compound; space group; theory; softest optical mode frequency at q = 0 (negative if unstable) [1/cm]
Al1 V5; Cmmm; HISS; 155.4
In3As2; P-3m1; PBEsol; 58.69